First-principles data

Crystal	Symmetry	Case	Theory	Remark	Surface energy per unit area [J m⁻²]
Mg6RhBi2	P-62m, No. 189	(10-10) surface plane, slab thickness = 14.0 Å	optB88-vdW	doubtful: it includes the strain energy of another functional's geometry	0.56
Ti6RuFe	I4/mmm, No. 139	(100) surface plane, slab thickness = 6.3 Å	DFT-PBEsol	-	2.12
CoCu3Al	I4mm	(110) surface, 5.6 Å film	DFT-PBEsol	-	1.74
Ni2AgAl3	P4/mmm	(110) surface, 10.2 Å film	DFT-HSE06	doubtful: it includes the strain energy of another functional's geometry	1.43
Rh3PtAl4	P4/mmm, No. 123	(110) surface plane, slab thickness = 10.4 Å	PET-MAD-S 1.6 (machine-learned potential)	-	1.69
CaPdIn2	Cmcm, No. 63	(001) surface plane, slab thickness = 15.5 Å	DFT-PBEsol	-	1.17
Sc2MoO6	P42/mnm, No. 136	(001) surface plane, slab thickness = 13.9 Å	DFT-HSE06	-	1.39
Mg5HfAu6	C2/m, No. 12	(100) surface plane, slab thickness = 13.9 Å	HISS	doubtful: it includes the strain energy of another functional's geometry	0.86
HfIr2In	I4/mmm, No. 139	(100) surface plane, slab thickness = 8.6 Å	DFT-r2SCAN	-	2.13
Mg2Sn2GeO8	C2/m	(100) surface, 15.0 Å film	rigid-ion Morse (force field)	-	0.86
Cs2PoCl2Br4	I4/mmm	(101) surface, 6.3 Å film	r2SCAN+SOC	doubtful: it includes the strain energy of another functional's geometry	0.07
Cu2SnBi	P-3m1, No. 164	(10-10) surface plane, slab thickness = 11.0 Å	DFT-PBEsol	-	0.71